Computed values

With r2SCAN+U+rVV10 shifted to the HSE06 gap, we obtain for MnScInBr$_{6}$ [No. 149] an E$_{onset}$ (direct absorption, α = 1/μm) of 3.18 eV, a theoretical absorption edge offset above E$_{g}$ of 0.20 eV, an E$_{onset}$ (direct absorption, α = 10/μm) of 3.29 eV, a direct contribution to the absorption coefficient at 589 nm of 0.00 per μm and an ideal solar cell efficiency for a 0.5 μm thick absorber with direct absorption only of 2.8 %. Calculations on La$_{3}$(TeO$_{6}$)(BO$_{3}$) [No. 173] with r2SCAN shifted to the HSE06 gap yield an E$_{onset}$ (direct absorption, α = 1/μm) of 5.73 eV, a theoretical absorption edge offset above E$_{g}$ of 0.23 eV, an E$_{onset}$ (direct absorption, α = 10/μm) of 6.07 eV, a direct contribution to the absorption coefficient at 589 nm of 0.00 per μm and an ideal solar cell efficiency for a 0.5 μm thick absorber with direct absorption only of 0.0 %. Calculations on Ag$_{2}$Cd$_{3}$(P$_{2}$O$_{7}$)$_{2}$ [No. 2] with r2SCAN shifted to the HSE06 gap yield an E$_{onset}$ (direct absorption, α = 1/μm) of 4.89 eV, a theoretical absorption edge offset above E$_{g}$ of 1.19 eV, an E$_{onset}$ (direct absorption, α = 10/μm) of 6.57 eV, a direct contribution to the absorption coefficient at 589 nm of 0.00 per μm and an ideal solar cell efficiency for a 0.5 μm thick absorber with direct absorption only of 0.0 %. Calculations on Ba7Pt(BO3)6 [R-3] with r2SCAN shifted to the HSE06 gap yield an E$_{onset}$ (direct absorption, α = 1/μm) of 4.31 eV, a theoretical absorption edge offset above E$_{g}$ of 0.01 eV, an E$_{onset}$ (direct absorption, α = 10/μm) of 4.35 eV, a direct contribution to the absorption coefficient at 589 nm of 0.00 per μm and an ideal solar cell efficiency for a 0.5 μm thick absorber with direct absorption only of 0.0 %.